First-principles data

Compound; System; Functional; Remark; Result
Al2SiO5 (amorphous); reaction Si-O + H2 → Si-H + H-O of one molecule with one Si-O bond, at one 1.61 Å bond picked as typical, with the attacked Si bonded to 4 O, and the leaving O to 2 Si at an angle of 144° to the bond; r2SCAN on r2SCAN+rVV10 geometries; "not checked against measurements; a learned potential made the glass; the search is unsure in glasses with a metal"; energy of the molecule beside the bond before it reacts (relative to the free gas and the empty glass) -0.03 eV
fluorinated (-111)-oriented slab of monoclinic HfO2 with 18.3 × 10¹⁴ fluorine atoms per cm²; "reaction Hf(C2H5)* + 3 F* → Hf vacancy + HfF3(C2H5)(g) at a top Hf atom (originally bonded to 6 F; already out on the surface, 6.3 Å from its lattice site), in a rebuilt form of the surface, 1.31 nm² cell"; ωB97M-V//r2SCAN+rVV10; "not checked against measurements; the surface has many rebuilt forms, and lower ones may exist; the surface is metastable, as it has a lower form"; desorption energy of the etch product 2.57 eV